At the PBEsol level, Ir substituting for Ru in BaRuIn3 in R-3m (1 in 7) shows a substitution energy E_sub of -0.33 eV.
At the PBEsol level, neutral Mg_Pd (site 5 of 5) in Mg3Pd12Al in P4/mmm, no. 123 (32-atom cell, chemical potentials of the pure elements) shows a formation enthalpy of -0.94 eV.
According to r2SCAN+SOC, the Ir8Cu(110) surface in I4/mmm, no. 139 (11.4-Å-thick slab) has an E_vac − E_F of 5.60 eV.
At the HSEsol level, a film, in (0001) orientation, of V4Mo (around 9 Å thick, {111} surface in the parent cubic setting, substitutional Ta on the outermost V sites) shows a computed energy band gap of 0.00 eV.
According to r2SCAN, Hf6NiSe2 in P31m, no. 157 has a length of lattice vector a of 7.368 Å and a length of lattice vector c of 3.574 Å.
According to PBEsol+DMFT, AlB2-type chromium diboride has a largest local d moment surviving at long times in the paramagnet of 1.058 Bohr magnetons and a maximum short-time (τ = 0) d-shell moment of 2.147 Bohr magnetons.
At the r2SCAN level, Li_Cu (next to 3 Cu and 3 Si) in ordered CaCu2Si0.5Ge0.5 in P-3m1, no. 164 (1 out of 16) shows a N(E) within ~0.4 eV of E_F of 0.347 states/eV per atom.
According to PBEsol, Rh4Ni2In2BC in I4/mmm, no. 139 has a ΔH_f of -0.27 eV per atom.